DFT results

At the DD-r2SCANH with spin-orbit coupling level, FeSi-type RuSi in P2₁3 shows a DD-r²SCANH direct–fundamental gap difference E_g,dir − E_g of 0.10 eV.
At the DD-r2SCANH with spin-orbit coupling level, ordered Mg₀.₅Hg₀.₅Te in I-42d shows a DD-r²SCANH direct–fundamental gap difference E_g,dir − E_g of 0.00 eV.
At the DD-r2SCANH level, K₂O₉Si₄ in P-1 shows a DD-r²SCANH direct–fundamental gap difference E_g,dir − E_g of 0.09 eV.
At the DD-r2SCANH with spin-orbit coupling level, eulytine (Bi₄O₁₂Si₃) shows a DD-r²SCANH direct–fundamental gap difference E_g,dir − E_g of 0.07 eV.